First-principles data

According to r2SCAN+rVV10, rhombohedral CdGa4Bi4S (R3m) has a reflectance at 450 nm of 39 %, a reflectance at 550 nm of 37 %, a reflectance at 633 nm of 44 % and a reflectance at 650 nm of 45 %.
According to r²SCAN, Ta2NbRh (P42/mmc) has a reflectance at 450 nm of 67 %, a reflectance at 550 nm of 65 %, a reflectance at 633 nm of 65 % and a reflectance at 650 nm of 65 %.
According to r²SCAN, monoclinic ZrTa2Nb6 (C2/m) has a reflectance at 450 nm of 52 %, a reflectance at 550 nm of 50 %, a reflectance at 633 nm of 57 % and a reflectance at 650 nm of 59 %.
At the r²SCAN level, orthorhombic Cs4AgAu3 (Pmm2) shows a reflectance at 450 nm of 31 %, a reflectance at 550 nm of 29 %, a reflectance at 633 nm of 28 % and a reflectance at 650 nm of 28 %.